Task: estimate the optB86b-vdW result for the (11-20) surface of lanthanum zirconium palladium antimonide (LaZrPd2Sb2) (space group P-3m1) (9.1 Å thick film).
Answer: E_vac − E_F 3.84 eV

Q: What does LDA give for the (110) surface of Ba-Ca-Zn compound BaCaZn (space group P4/mmm) (5.5 Å thick film)?
A: The E_vac − E_F is 1.40 eV.